Computed values

rev-vdW-DF2 predicts that CH₃CNHCH₂ adsorbed on the Ni/Si-terminated NiSi(111) surface has a shortest adsorbate-to-substrate C–Si bond distance of 1.90 Å, a longest intra-adsorbate C-N bond length of 1.46 Å and a r(C–C) within the adsorbate of 1.50 Å. rev-vdW-DF2 gives CCCC adsorbed on Si-terminated CoSi2(111) (remark: the surface itself rearranges) a shortest adsorbate-to-substrate C–Si bond distance of 1.84 Å, a shortest adsorbate-to-substrate C–Co bond distance of 1.98 Å and a maximum C-C bond length within the adsorbate of 1.48 Å. rev-vdW-DF2 gives cyclo[CH2CH2CH2CH2CHCH] adsorbed on Si-terminated tetragonal MoSi2(112) a shortest adsorbate-to-substrate C–Si bond distance of 1.91 Å and a maximum C-C bond length within the adsorbate of 1.54 Å. rev-vdW-DF2 predicts that CH₃CH₂CH₂CH₂ adsorbed on C54-TiSi₂(111) with Si termination has a shortest adsorbate-to-substrate C–Si bond distance of 1.92 Å and a r(C–C) within the adsorbate of 1.53 Å. rev-vdW-DF2 gives CH3CH2CH2 adsorbed on Si-terminated NiSi2(111) a shortest adsorbate-to-substrate C–Si bond distance of 1.90 Å and a r(C–C) within the adsorbate of 1.53 Å.